Relaxed structures from a DFT study of Ca on Ga's site in Ga3AlP4 (P-43m)

They can include metastable forms and reference structures, such as a clean host or a free molecule. Learned potentials proposed many of the starting structures, and made any amorphous part.

A periodic cell (Al6CaGa17P24, charge -1), relaxed in r2SCAN with forces of up to 0.11 eV/Å left:
48
Lattice="-5.4595 -5.4595 5.4595 -5.4595 5.4595 5.4595 -5.4595 0 -10.9189" pbc="T T T"
P -6.979 1.165 -6.662
Ga -8.154 -2.764 -5.472
Al -5.479 -0.058 -5.414
Ga -8.224 2.693 -5.445
P -9.405 -4.281 -4.247
P -4.082 1.346 -4.1
P -9.573 1.358 -4.071
P -12.282 4.086 -4.095
P -6.825 -1.404 -4.041
Ca -10.924 -2.685 -2.718
Ga -5.465 -2.724 -2.67
Ga -8.138 0.045 -2.707
Ga -2.728 -0.011 -2.731
Ga -10.918 2.721 -2.729
P -12.261 1.359 -1.386
P -6.767 1.409 -1.368
P -9.553 4.087 -1.364
P -4.091 -1.356 -1.343
P -9.362 -1.172 -1.165
Ga -8.143 -2.716 0.049
Al -5.453 0.008 0.009
Al -10.891 0.052 0.045
Ga -8.188 2.725 -0.008
P -12.252 -1.403 1.332
P -6.823 4.103 1.343
P -6.797 -1.348 1.408
P -9.559 1.42 1.413
P -4.077 1.354 1.355
Ga -10.89 -2.721 2.693
Ga -13.608 -0.059 2.705
Ga -8.186 0.026 2.73
Ga -5.447 2.739 2.671
Ga -5.483 -2.725 2.764
Ga -2.771 -0.062 2.752
P -6.812 1.422 4.044
P -4.087 4.059 4.044
P -6.832 -4.115 4.098
P -4.125 -1.404 4.126
P -9.576 -1.346 4.052
P -12.295 1.352 4.103
Ga -8.228 -2.716 5.407
Al -5.482 0.051 5.415
Al -5.436 5.405 5.418
Al -10.922 0.007 5.451
Ga -8.185 2.725 5.465
P -7.007 -1.177 6.624
P -9.603 1.406 6.826
Ga -8.231 0.045 8.164

A periodic cell (Al6CaGa17P24, charge +1), relaxed in r2SCAN with forces of up to 0.23 eV/Å left:
48
Lattice="-5.4595 -5.4595 5.4595 -5.4595 5.4595 5.4595 -5.4595 0 -10.9189" pbc="T T T"
Ga -8.164 -0.03 -8.16
P -9.532 -1.412 -6.815
P -6.851 1.307 -6.79
Ga -8.174 -2.819 -5.458
Al -5.478 -0.033 -5.474
Ga -8.208 2.638 -5.463
Al -10.903 5.433 -5.44
P -9.535 -4.137 -4.12
P -6.81 -1.418 -4.096
P -9.573 1.306 -4.058
P -4.097 1.316 -4.084
P -12.28 4.067 -4.087
Ga -5.464 -2.727 -2.679
Ca -10.918 -2.191 -2.699
Ga -8.098 0.006 -2.74
Ga -2.727 -0.044 -2.732
Ga -10.918 2.708 -2.729
P -12.263 1.305 -1.402
P -6.774 1.387 -1.352
P -9.557 4.069 -1.373
P -4.088 -1.376 -1.348
P -9.192 -1.098 -0.973
Al -5.446 -0.018 0.015
Ga -8.194 2.722 -0.026
Ga -8.1 -2.832 0.097
Al -10.944 0.042 0.095
P -12.308 -1.411 1.348
P -6.825 4.081 1.348
P -6.776 -1.356 1.428
P -4.085 1.337 1.371
P -9.539 1.409 1.401
Ga -10.911 -2.736 2.678
Ga -13.677 -0.027 2.694
Ga -8.182 0.008 2.729
Ga -5.443 2.734 2.68
Ga -5.464 -2.744 2.773
P -9.599 -1.359 4.02
P -6.821 -4.142 4.081
P -12.286 1.33 4.083
P -6.83 1.403 4.065
P -4.106 4.05 4.101
Ga -8.27 -2.816 5.352
Al -10.925 -0.024 5.44
Al -5.43 0.029 5.374
Ga -8.18 2.719 5.482
P -7.154 -1.123 6.459
P -9.603 1.385 6.807
Ga -8.274 0.007 8.188

A periodic cell (Al6CaGa17P24, charge +1, atomic moments summing to 1.1 μB), relaxed in r2SCAN with forces of up to 0.10 eV/Å left:
48
Lattice="-5.4595 -5.4595 5.4595 -5.4595 5.4595 5.4595 -5.4595 0 -10.9189" pbc="T T T"
P -7.063 1.076 -6.602
Ga -8.197 -2.788 -5.456
Al -10.9 5.441 -5.47
Al -5.429 -0.09 -5.421
Ga -8.254 2.713 -5.429
P -9.538 -4.149 -4.129
P -6.821 -1.434 -4.078
P -9.591 1.338 -4.066
P -4.085 1.338 -4.11
Ga -8.107 0.033 -2.774
Ga -2.73 -0.035 -2.749
Ga -10.94 2.724 -2.72
Ca -11.133 -2.537 -2.557
P -4.09 -1.377 -1.371
P -12.287 1.339 -1.391
P -6.775 1.388 -1.379
P -9.545 4.069 -1.386
P -9.283 -1.125 -1.12
Ga -8.122 -2.787 0.036
Al -5.448 -0.015 -0.019
Ga -8.178 2.719 -0.03
Al -10.93 0.061 0.053
P -12.28 -1.395 1.329
P -6.823 4.085 1.336
P -6.795 -1.36 1.379
P -4.094 1.344 1.351
P -9.533 1.398 1.382
Ga -5.494 -2.759 2.732
Ga -10.906 -2.738 2.675
Ga -2.78 -0.097 2.686
Ga -13.66 -0.023 2.686
Ga -8.181 -0.003 2.708
Ga -5.456 2.733 2.676
Ga -10.917 2.709 2.77
P -9.579 -1.362 4.027
P -6.825 1.394 4.04
P -6.831 -4.139 4.072
P -4.12 -1.437 4.088
P -12.286 1.326 4.077
P -4.098 4.065 4.062
Ga -8.25 -2.792 5.361
Al -10.922 -0.022 5.432
Al -5.426 0.039 5.369
Ga -8.184 2.718 5.444
P -7.089 -1.127 6.512
P -9.599 1.391 6.788
P -6.817 4.065 6.803
Ga -8.266 0.049 8.171

A periodic cell (Al6CaGa17P24, charge +3), relaxed in r2SCAN with forces of up to 0.13 eV/Å left:
48
Lattice="-5.4595 -5.4595 5.4595 -5.4595 5.4595 5.4595 -5.4595 0 -10.9189" pbc="T T T"
P -7.28 0.966 -6.523
Ga -8.362 -2.667 -5.451
Al -5.494 -0.093 -5.427
Ga -8.381 2.711 -5.366
P -11.963 -1.73 -4.307
P -10.261 -3.45 -4.161
P -6.853 -1.442 -4.078
P -9.661 1.309 -4.023
Ga -2.771 -0.062 -2.848
Ga -8.074 0.093 -2.809
Ga -13.575 -0.102 -2.695
Ga -11.016 2.722 -2.715
Ca -11.07 -2.574 -1.651
P -6.781 -4.068 -1.36
P -4.074 -1.357 -1.376
P -6.738 1.431 -1.405
P -9.6 4.061 -1.383
P -15.045 -1.327 -1.321
P -12.348 1.376 -1.307
P -9.154 -0.912 -1.022
Ga -8.101 -2.719 0.048
Al -5.423 0.024 -0.036
Ga -8.135 2.726 -0.032
Al -10.913 0.193 0.109
P -9.582 -4.084 1.264
P -12.267 -1.381 1.29
P -4.093 1.422 1.314
P -6.797 4.093 1.308
P -6.711 -1.373 1.362
P -9.463 1.429 1.418
Ga -2.814 -0.064 2.567
Ga -5.408 -2.866 2.667
Ga -10.838 -2.699 2.689
Ga -8.094 -0.01 2.709
Ga -5.455 2.752 2.712
Ga -10.87 2.746 2.766
Ga -13.427 -0.223 2.958
P -6.901 -4.149 3.92
P -4.137 -1.412 3.953
P -9.499 -1.341 4.028
P -6.776 1.363 4.071
Ga -8.183 -2.795 5.313
Al -5.58 -5.328 5.427
Al -10.853 -0.034 5.436
Al -5.411 -0.044 5.36
Ga -8.145 2.714 5.405
P -9.421 1.268 6.771
P -6.812 4.089 6.775

A periodic cell (Al6CaGa17P24, atomic moments summing to 0.5 μB), relaxed in r2SCAN with forces of up to 0.10 eV/Å left:
48
Lattice="-5.4595 -5.4595 5.4595 -5.4595 5.4595 5.4595 -5.4595 0 -10.9189" pbc="T T T"
P -6.937 1.218 -6.737
Ga -8.188 -2.792 -5.484
Al -5.496 -0.052 -5.453
Ga -8.234 2.672 -5.478
P -9.482 -4.225 -4.198
P -6.834 -1.42 -4.082
P -9.594 1.341 -4.091
P -4.106 1.328 -4.102
Ga -8.102 0.075 -2.782
Ga -5.473 -2.717 -2.678
Ga -2.73 -0.021 -2.735
Ga -10.926 2.72 -2.738
Ca -10.78 -2.497 -2.566
P -4.095 -1.364 -1.355
P -12.281 1.339 -1.41
P -6.769 1.409 -1.368
P -9.561 4.075 -1.373
P -9.174 -0.998 -0.974
Al -5.447 0.002 0.004
Ga -8.191 2.732 -0.016
Ga -8.109 -2.801 0.084
Al -10.968 0.088 0.088
P -12.285 -1.418 1.328
P -6.829 4.096 1.342
P -6.789 -1.351 1.409
P -9.549 1.417 1.41
P -4.088 1.353 1.353
Ga -10.888 -2.712 2.688
Ga -13.65 -0.053 2.686
Ga -2.761 -0.053 2.733
Ga -8.187 0.011 2.737
Ga -5.455 2.733 2.678
Ga -5.465 -2.75 2.761
P -6.823 1.408 4.048
P -6.838 -4.121 4.086
P -9.574 -1.359 4.055
P -4.119 -1.399 4.11
P -12.297 1.335 4.077
P -4.104 4.064 4.056
Ga -8.222 -2.742 5.409
Al -10.926 -0.009 5.444
Al -5.505 0.017 5.406
Al -5.462 5.413 5.431
Ga -8.193 2.715 5.459
P -6.977 -1.248 6.655
P -9.599 1.386 6.809
P -6.835 4.071 6.817
Ga -8.242 0.005 8.142

A periodic cell (Al6CaGa17P24, charge +2, atomic moments summing to 0.5 μB), relaxed in r2SCAN with forces of up to 0.19 eV/Å left:
48
Lattice="-5.4595 -5.4595 5.4595 -5.4595 5.4595 5.4595 -5.4595 0 -10.9189" pbc="T T T"
P -7.27 0.978 -6.532
Ga -8.352 -2.655 -5.452
Al -5.531 -0.085 -5.416
Ga -8.379 2.693 -5.365
P -11.958 -1.722 -4.358
P -10.266 -3.443 -4.189
P -6.846 -1.455 -4.052
P -9.662 1.32 -4.015
Ga -2.782 -0.069 -2.849
Ga -8.076 0.093 -2.802
Ga -5.429 -2.722 -2.675
Ga -13.557 -0.094 -2.7
Ga -11.014 2.719 -2.704
Ca -11.132 -2.526 -1.722
P -4.08 -1.359 -1.363
P -6.744 1.432 -1.415
P -9.61 4.065 -1.362
P -15.026 -1.325 -1.326
P -12.338 1.373 -1.287
P -9.169 -0.94 -1.043
Al -5.435 0.029 -0.033
Ga -8.147 2.712 -0.024
Ga -8.112 -2.715 0.053
Al -10.879 0.179 0.115
P -9.587 -4.094 1.271
P -12.266 -1.382 1.29
P -4.091 1.422 1.308
P -6.799 4.084 1.313
P -6.712 -1.388 1.364
P -9.478 1.437 1.447
Ga -2.8 -0.051 2.565
Ga -5.413 -2.851 2.682
Ga -10.84 -2.701 2.697
Ga -8.09 -0.009 2.703
Ga -5.443 2.757 2.714
Ga -13.423 -0.245 2.97
P -6.901 -4.161 3.914
P -4.109 -1.402 3.934
P -9.497 -1.334 4.029
P -12.248 1.37 4.124
P -6.768 1.364 4.068
Ga -8.19 -2.803 5.297
Al -5.377 -0.03 5.343
Al -5.571 -5.331 5.418
Al -10.851 -0.038 5.449
Ga -8.138 2.717 5.407
P -9.419 1.273 6.778
P -6.801 4.093 6.773

A periodic cell (Al6CaGa17P24, atomic moments summing to 0.5 μB), relaxed in r2SCAN:
48
Lattice="-5.4595 -5.4595 5.4595 -5.4595 5.4595 5.4595 -5.4595 0 -10.9189" pbc="T T T"
P -6.91 1.234 -6.767
Ga -8.12 -2.709 -5.544
Ga -8.207 2.673 -5.49
Al -5.51 -0.041 -5.441
P -9.228 -4.493 -4.477
P -6.85 -1.397 -4.054
P -9.576 1.344 -4.11
P -4.099 1.327 -4.11
Ca -10.631 -2.827 -2.868
Ga -10.909 2.719 -2.769
Ga -5.432 2.703 -2.753
Ga -5.472 -2.736 -2.702
Ga -2.744 -0.027 -2.741
Ga -8.171 0.051 -2.716
P -6.849 -4.11 -1.372
P -4.115 -1.366 -1.361
P -12.264 1.335 -1.429
P -6.796 1.391 -1.369
P -9.579 4.069 -1.363
P -9.393 -1.183 -1.166
Ga -8.165 -2.738 0.048
Al -10.931 0.039 0.038
Al -5.477 -0.012 -0.001
Ga -8.202 2.71 -0.005
P -12.253 -1.439 1.323
P -4.092 1.335 1.334
P -6.838 4.087 1.341
P -6.81 -1.375 1.397
P -9.574 1.392 1.398
Ga -5.471 -2.756 2.736
Ga -13.583 -0.123 2.75
Ga -8.201 -0.004 2.721
Ga -2.768 -0.042 2.736
Ga -5.473 2.693 2.657
P -6.839 1.389 4.048
P -4.092 4.022 4.013
P -6.85 -4.112 4.076
P -9.58 -1.364 4.056
P -4.135 -1.399 4.098
Al -5.522 5.336 5.343
Ga -8.228 -2.724 5.42
Al -10.937 -0.016 5.443
Al -5.512 0.02 5.418
Ga -8.211 2.713 5.44
P -6.932 -1.283 6.695
P -9.593 1.369 6.805
P -6.848 4.065 6.814
Ga -8.224 -0.008 8.135

A periodic cell (Al6CaGa17P24, atomic moments summing to 0.5 μB), relaxed in r2SCAN with forces of up to 0.14 eV/Å left:
48
Lattice="-5.4595 -5.4595 5.4595 -5.4595 5.4595 5.4595 -5.4595 0 -10.9189" pbc="T T T"
P -7.104 1.067 -6.591
Ga -8.2 -2.758 -5.462
Al -5.455 -0.075 -5.418
Ga -8.265 2.732 -5.439
P -9.497 -4.184 -4.168
P -6.819 -1.416 -4.063
P -9.605 1.372 -4.068
Ga -8.104 0.084 -2.787
Ga -5.456 -2.727 -2.669
Ga -2.734 -0.013 -2.741
Ga -10.948 2.741 -2.709
Ca -10.913 -2.689 -2.375
P -4.093 -1.355 -1.352
P -12.299 1.364 -1.384
P -6.763 1.421 -1.382
P -9.544 4.09 -1.378
P -9.233 -1.032 -1.087
Ga -8.107 -2.741 0.05
Al -5.449 0.016 -0.005
Ga -8.175 2.739 -0.016
Al -10.929 0.099 0.054
P -9.548 -4.1 1.341
P -12.259 -1.39 1.321
P -6.779 -1.347 1.401
P -9.539 1.424 1.402
P -4.093 1.369 1.355
P -6.819 4.1 1.351
Ga -10.878 -2.704 2.693
Ga -2.823 -0.093 2.704
Ga -13.634 -0.028 2.678
Ga -8.175 0.02 2.725
Ga -5.458 2.732 2.704
Ga -5.485 -2.77 2.757
P -6.857 -4.118 4.093
P -4.159 -1.423 4.112
P -9.552 -1.344 4.059
P -12.287 1.341 4.089
P -6.815 1.394 4.069
P -4.105 4.09 4.061
Ga -8.203 -2.71 5.432
Al -10.914 -0.004 5.45
Al -5.497 0.01 5.441
Al -5.458 5.445 5.441
Ga -8.188 2.723 5.453
P -6.915 -1.285 6.733
P -9.586 1.39 6.81
P -6.834 4.085 6.818
Ga -8.22 0.019 8.14

A periodic cell (Al12CaGa35P48, charge -1), relaxed in r2SCAN:
96
Lattice="5.4595 10.9189 5.4595 5.4595 5.4595 -10.9189 -5.4595 10.9189 -5.4595" pbc="T T T"
Ga 0 13.648 -13.647
P 1.364 15.023 -12.29
Ga 2.722 13.649 -10.925
Al -0.027 16.327 -10.876
Ga 2.769 19.122 -10.884
P 3.941 9.709 -9.715
P 1.335 12.31 -9.572
P 4.092 15.009 -9.557
P 1.363 17.738 -9.563
P 6.816 17.731 -9.555
P -1.38 14.977 -9.515
P 4.126 20.473 -9.527
Ga 0.008 8.181 -8.189
Ca 5.474 8.163 -8.171
Ga -2.713 10.915 -8.192
Ga 2.697 10.953 -8.216
Ga 0.004 13.641 -8.194
Ga 5.459 13.635 -8.192
Ga 2.726 16.373 -8.194
Ga 5.462 19.101 -8.186
Ga 2.729 21.835 -8.189
Ga 8.183 21.834 -8.189
P -1.316 12.266 -6.852
P 1.38 9.544 -6.832
P 4.095 12.276 -6.823
P 1.369 15.004 -6.829
P 6.825 15.004 -6.827
P 4.101 17.727 -6.828
P 9.555 17.731 -6.82
P 1.363 20.463 -6.832
P 6.8 20.467 -6.849
P 4.094 23.2 -6.823
P 6.999 9.734 -6.65
P 3.92 6.635 -6.648
Al 0.014 10.897 -5.47
Ga -2.684 13.612 -5.498
Ga 2.733 13.64 -5.458
Ga 8.196 13.646 -5.452
Al 0.001 16.355 -5.464
Al 5.462 16.363 -5.455
Ga 2.737 19.097 -5.472
Ga 8.16 19.116 -5.489
Al 5.458 21.829 -5.465
Ga 2.723 24.555 -5.452
Ga 2.689 8.153 -5.418
Al 5.485 10.955 -5.419
P -3.928 12.101 -4.275
P 1.329 6.809 -4.055
P -1.325 9.52 -4.11
P 4.093 9.55 -4.105
P 1.365 12.272 -4.099
P 6.818 12.321 -4.052
P -1.369 15.008 -4.095
P 4.093 15.004 -4.088
P 9.555 15.017 -4.092
P 1.375 17.721 -4.121
P 6.822 17.732 -4.099
P 4.098 20.461 -4.103
Ga -2.683 10.877 -2.757
Ga 0.033 19.097 -2.759
Ga 0.004 2.72 -2.719
Ga 2.722 5.448 -2.722
Ga -0.008 8.18 -2.725
Ga 5.453 8.179 -2.739
Ga 2.728 10.903 -2.73
Ga -0.003 13.638 -2.735
Ga 5.434 13.639 -2.694
Ga 8.141 16.328 -2.706
Ga -2.683 16.418 -2.709
Ga 2.728 16.368 -2.73
P 1.366 4.085 -1.352
P 4.098 6.813 -1.362
P -1.377 6.85 -1.387
P 1.361 9.546 -1.367
P -1.363 12.277 -1.364
P 4.078 12.261 -1.352
P 1.361 15.004 -1.366
P 4.1 17.729 -1.369
P -1.316 17.78 -1.365
P 1.384 20.439 -1.412
P 6.779 14.981 -1.342
Al -0.024 5.486 -0.033
Ga 2.729 8.182 -0.001
Al -0.002 10.908 -0.004
Al 5.46 10.902 0
Ga 2.721 13.637 0.007
Al 0.007 16.375 0.001
Al 5.448 16.369 0.018
Ga 2.739 19.1 -0.008
Al 0.026 21.784 -0.045
P 1.367 6.816 1.36
P 4.097 9.544 1.363
P 6.818 12.268 1.366
P 4.086 14.999 1.374
P 1.365 17.746 1.36
Ga 2.732 10.912 2.731

A periodic cell (Al12CaGa35P48, atomic moments summing to 0.6 μB), relaxed in r2SCAN:
96
Lattice="5.4595 10.9189 5.4595 5.4595 5.4595 -10.9189 -5.4595 10.9189 -5.4595" pbc="T T T"
P 1.353 15.021 -12.293
Al 5.415 10.93 -10.95
Ga 2.713 13.645 -10.933
Al -0.044 16.332 -10.897
Al 5.452 16.364 -10.923
Ga 2.806 19.069 -10.843
P 3.991 9.648 -9.66
P 1.333 12.304 -9.577
P 4.083 15.005 -9.565
P 1.345 17.734 -9.563
P 6.812 17.731 -9.563
P -1.389 14.985 -9.524
P 4.138 20.482 -9.509
Ga 2.69 10.93 -8.236
Ga -0.002 13.643 -8.201
Ga 5.454 13.644 -8.194
Ga 2.725 16.37 -8.198
Ga 5.475 19.087 -8.172
Ga 2.723 21.838 -8.18
Ga 8.176 21.835 -8.19
Ga 5.452 24.567 -8.194
Ca 5.633 8.29 -8.015
P -1.33 12.268 -6.857
P 1.363 9.545 -6.841
P 4.074 12.282 -6.843
P 1.36 15.008 -6.837
P 6.815 15.013 -6.836
P 4.09 17.729 -6.831
P 9.547 17.737 -6.829
P 1.359 20.465 -6.831
P 6.807 20.467 -6.837
P 4.088 23.205 -6.826
P 3.947 6.677 -6.701
P 7.164 9.906 -6.481
Al 0.004 10.902 -5.477
Ga -2.711 13.608 -5.513
Ga 2.719 13.644 -5.463
Ga 8.183 13.66 -5.465
Al -0.005 16.363 -5.475
Al 5.452 16.368 -5.46
Ga 2.732 19.099 -5.47
Ga 8.173 19.111 -5.474
Al 5.45 21.83 -5.471
Ga 2.674 8.146 -5.442
Al 5.41 10.997 -5.387
P -3.976 12.14 -4.247
P 1.321 6.808 -4.069
P -1.34 9.528 -4.116
P 4.073 9.538 -4.108
P 1.353 12.277 -4.103
P 6.823 12.329 -4.054
P -1.375 14.999 -4.112
P 4.08 15.009 -4.098
P 9.545 15.012 -4.098
P 1.364 17.725 -4.123
P 6.811 17.735 -4.106
P 4.089 20.467 -4.108
Ga -2.712 10.876 -2.767
Ga -2.655 16.458 -2.775
Ga 0.034 19.119 -2.771
Ga 2.708 5.448 -2.728
Ga -0.017 8.184 -2.731
Ga 5.449 8.188 -2.734
Ga 2.714 10.909 -2.735
Ga -0.002 13.648 -2.735
Ga 5.417 13.657 -2.698
Ga 8.143 16.343 -2.729
Ga 2.723 16.376 -2.734
Ga 5.452 19.101 -2.738
Ga 2.735 21.838 -2.744
P 1.349 4.088 -1.362
P -1.382 6.846 -1.387
P 4.088 6.814 -1.374
P 1.353 9.548 -1.373
P -1.367 12.272 -1.379
P 4.071 12.265 -1.363
P 1.36 15.008 -1.37
P 6.785 14.992 -1.355
P 4.09 17.735 -1.372
P -1.315 17.794 -1.364
P 1.374 20.456 -1.401
Ga 2.728 8.187 -0.013
Al 5.452 10.909 -0.008
Ga 2.72 13.639 0.002
Ga 8.175 13.641 0.001
Al 0.009 16.376 -0.006
Al 5.435 16.369 0.008
Ga 2.726 19.101 -0.011
Al 0 21.801 -0.04
P 1.35 6.826 1.345
P 4.088 9.55 1.355
P 6.81 12.273 1.356
P 4.076 15.004 1.369
P 1.358 17.745 1.358
Ga 2.729 10.917 2.725
Ga 5.453 13.639 2.727

A periodic cell (Al6CaGa17P24, atomic moments summing to 0.5 μB), relaxed in r2SCAN with forces of up to 0.15 eV/Å left:
48
Lattice="-5.4595 -5.4595 5.4595 -5.4595 5.4595 5.4595 -5.4595 0 -10.9189" pbc="T T T"
Ga -8.191 -0.046 -8.172
P -9.551 -1.405 -6.804
P -6.893 1.252 -6.756
Ga -8.173 -2.803 -5.462
Al -5.482 -0.047 -5.454
Ga -8.213 2.656 -5.462
Al -10.9 5.418 -5.464
P -9.497 -4.193 -4.156
P -6.821 -1.413 -4.076
P -9.575 1.323 -4.072
P -4.095 1.322 -4.092
P -12.281 4.066 -4.094
Ga -5.465 -2.72 -2.675
Ca -10.906 -2.364 -2.694
Ga -8.104 0.037 -2.737
Ga -2.727 -0.03 -2.731
Ga -10.919 2.709 -2.731
P -12.266 1.323 -1.394
P -6.764 1.397 -1.362
P -9.556 4.068 -1.368
P -4.087 -1.369 -1.343
P -9.23 -1.1 -1.025
Al -5.449 -0.01 0.014
Ga -8.189 2.718 -0.016
Ga -8.11 -2.799 0.088
Al -10.929 0.055 0.085
P -12.291 -1.406 1.338
P -6.827 4.091 1.34
P -6.786 -1.36 1.419
P -4.085 1.342 1.364
P -9.547 1.413 1.414
Ga -10.903 -2.723 2.68
Ga -13.652 -0.042 2.704
Ga -8.184 0.006 2.732
Ga -5.447 2.743 2.674
Ga -5.47 -2.732 2.774
P -9.588 -1.363 4.037
P -6.819 1.413 4.045
P -6.825 -4.135 4.09
P -12.288 1.337 4.089
P -4.096 4.056 4.074
Ga -8.256 -2.784 5.374
Al -10.922 -0.012 5.443
Al -5.46 0.04 5.382
Ga -8.184 2.713 5.47
P -7.1 -1.143 6.524
P -9.609 1.396 6.817
Ga -8.263 0.028 8.175

A periodic cell (Al6CaGa17P24, atomic moments summing to 0.5 μB), relaxed in r2SCAN with forces of up to 0.16 eV/Å left:
48
Lattice="-5.4595 -5.4595 5.4595 -5.4595 5.4595 5.4595 -5.4595 0 -10.9189" pbc="T T T"
P -6.819 -1.347 -9.55
P -7.079 1.076 -6.519
Ga -8.192 -2.743 -5.436
Al -5.437 -0.074 -5.361
Ga -8.247 2.752 -5.388
P -9.502 -4.168 -4.151
P -6.845 -1.398 -4.021
P -9.593 1.384 -4.036
Ga -5.479 2.728 -2.758
Ca -11.318 -2.689 -2.738
Ga -5.48 -2.73 -2.671
Ga -8.184 0.021 -2.686
Ga -2.736 0.004 -2.727
Ga -10.947 2.756 -2.694
P -4.102 -1.342 -1.352
P -12.286 1.381 -1.356
P -6.807 1.397 -1.354
P -9.556 4.105 -1.352
P -6.85 -4.09 -1.34
P -9.502 -1.272 -1.277
Ga -8.194 -2.69 0.014
Al -16.341 -0.009 -0.016
Al -10.887 0.046 0.028
Al -5.458 0.02 0.006
Ga -8.194 2.739 0.001
P -6.833 4.122 1.346
P -9.547 -4.086 1.375
P -12.273 -1.355 1.358
P -6.833 -1.324 1.377
P -9.565 1.422 1.4
P -4.084 1.386 1.366
Ga -5.524 -2.704 2.734
Ga -2.79 -0.061 2.73
Ga -13.645 -0.001 2.721
Ga -8.197 0.04 2.722
Ga -5.461 2.776 2.681
P -9.605 -1.328 4.043
P -6.826 1.445 4.04
P -6.83 -4.1 4.099
P -4.139 -1.401 4.108
Ga -8.257 -2.725 5.37
Al -5.421 0.11 5.378
Al -10.934 0.028 5.457
Ga -8.184 2.765 5.457
P -7.108 -1.02 6.492
P -9.606 1.444 6.813
Ga -8.26 0.109 8.194
P -9.539 -1.372 9.519

A periodic cell (Al6CaGa17P24, charge +1), relaxed in HSE06 with forces of up to 0.13 eV/Å left:
48
Lattice="-5.4595 -5.4595 5.4595 -5.4595 5.4595 5.4595 -5.4595 0 -10.9189" pbc="T T T"
Ga -8.19 -0.045 -8.172
P -6.87 1.287 -6.793
Ga -8.18 -2.8 -5.467
Al -5.494 -0.043 -5.473
Ga -8.215 2.647 -5.474
P -9.507 -4.188 -4.165
P -6.816 -1.428 -4.097
P -9.587 1.33 -4.075
P -4.111 1.308 -4.101
Ga -8.099 0.036 -2.79
Ga -5.454 2.71 -2.779
Ga -5.473 -2.739 -2.688
Ca -10.92 -2.357 -2.745
Ga -2.742 -0.046 -2.739
Ga -10.93 2.718 -2.739
P -4.098 -1.386 -1.354
P -12.27 1.326 -1.401
P -6.792 1.379 -1.366
P -9.569 4.067 -1.375
P -9.219 -1.07 -1.016
Al -5.464 -0.027 -0.006
Ga -8.206 2.717 -0.024
Ga -8.117 -2.838 0.078
Al -10.98 0.046 0.095
P -12.309 -1.428 1.345
P -6.842 4.07 1.341
P -6.807 -1.376 1.393
P -4.106 1.314 1.367
P -9.553 1.385 1.395
Ga -13.668 -0.048 2.703
Ga -8.198 -0.017 2.72
Ga -5.465 2.719 2.674
Ga -5.488 -2.752 2.761
P -9.593 -1.374 4.048
P -6.832 -4.152 4.082
P -4.095 -1.427 4.094
P -12.292 1.315 4.077
P -6.845 1.381 4.052
P -4.119 4.032 4.083
Ga -8.286 -2.838 5.362
Al -10.939 -0.031 5.449
Al -5.414 0.044 5.355
Ga -8.194 2.716 5.466
Al -5.456 5.414 5.455
P -7.181 -1.071 6.458
P -9.612 1.379 6.805
P -6.834 4.067 6.82
Ga -8.305 0.04 8.228

A periodic cell (Al6CaGa17P24, net moment 1 μB), relaxed in HSE06 with forces of up to 0.14 eV/Å left:
48
Lattice="-5.4595 -5.4595 5.4595 -5.4595 5.4595 5.4595 -5.4595 0 -10.9189" pbc="T T T"
P -6.917 1.233 -6.742
Ga -8.194 -2.787 -5.482
Al -5.501 -0.053 -5.452
Ga -8.234 2.67 -5.484
P -9.492 -4.211 -4.189
P -6.824 -1.433 -4.076
P -4.107 1.321 -4.105
P -9.601 1.35 -4.089
Ga -8.101 0.075 -2.798
Ga -5.462 -2.725 -2.671
Ga -2.728 -0.026 -2.735
Ga -10.934 2.729 -2.739
Ca -10.772 -2.522 -2.563
P -12.286 1.347 -1.412
P -6.781 1.407 -1.37
P -9.569 4.09 -1.381
P -4.091 -1.364 -1.344
P -9.183 -0.996 -0.985
Al -5.455 0.002 0
Ga -8.201 2.742 -0.023
Ga -8.112 -2.807 0.076
Al -10.984 0.087 0.085
P -12.285 -1.428 1.33
P -4.086 1.342 1.348
P -6.828 4.097 1.332
P -6.805 -1.348 1.4
P -9.552 1.41 1.397
Ga -10.886 -2.718 2.69
Ga -13.651 -0.048 2.678
Ga -8.19 0.016 2.742
Ga -2.756 -0.045 2.743
Ga -5.453 2.729 2.669
Ga -5.484 -2.75 2.761
P -6.814 1.407 4.049
P -6.847 -4.124 4.096
P -9.568 -1.366 4.061
P -4.126 -1.405 4.103
P -12.293 1.324 4.077
P -4.108 4.059 4.051
Ga -8.211 -2.732 5.43
Al -10.915 -0.007 5.447
Al -5.5 0.014 5.41
Al -5.453 5.42 5.429
Ga -8.183 2.715 5.465
P -6.943 -1.256 6.685
P -9.601 1.394 6.816
P -6.832 4.09 6.816
Ga -8.241 0.004 8.141

A periodic cell (Al6CaGa17P24, charge -1), relaxed in HSE06 with forces of up to 0.11 eV/Å left:
48
Lattice="-5.4595 -5.4595 5.4595 -5.4595 5.4595 5.4595 -5.4595 0 -10.9189" pbc="T T T"
P -6.821 -1.362 -9.554
P -9.582 -1.41 -6.793
P -6.96 1.182 -6.673
Ga -8.153 -2.768 -5.469
Al -5.48 -0.057 -5.415
Ga -8.224 2.691 -5.449
P -9.425 -4.266 -4.236
P -4.077 1.341 -4.109
P -9.578 1.361 -4.069
P -6.82 -1.41 -4.04
Ca -10.923 -2.686 -2.719
Ga -5.463 -2.727 -2.664
Ga -8.141 0.041 -2.713
Ga -2.728 -0.013 -2.73
Ga -10.917 2.731 -2.728
P -12.256 1.36 -1.389
P -6.774 1.411 -1.372
P -9.551 4.098 -1.365
P -4.092 -1.352 -1.335
P -9.384 -1.18 -1.185
Ga -8.151 -2.709 0.039
Al -10.897 0.047 0.043
Al -5.463 0.01 0.009
Ga -8.194 2.728 -0.009
P -12.253 -1.409 1.334
P -6.823 4.108 1.334
P -6.798 -1.354 1.409
P -4.075 1.348 1.35
P -9.564 1.417 1.41
Ga -10.886 -2.728 2.689
Ga -13.609 -0.051 2.7
Ga -8.186 0.025 2.729
Ga -5.451 2.734 2.663
Ga -5.485 -2.731 2.77
Ga -2.767 -0.056 2.757
P -6.808 1.419 4.047
P -4.095 4.051 4.042
P -6.838 -4.118 4.107
P -9.573 -1.352 4.051
P -12.297 1.348 4.11
Ga -8.221 -2.709 5.419
Al -5.476 0.048 5.416
Al -5.434 5.407 5.418
Al -10.912 0.01 5.451
Ga -8.179 2.729 5.467
P -6.985 -1.183 6.643
P -9.597 1.409 6.83
Ga -8.23 0.039 8.169
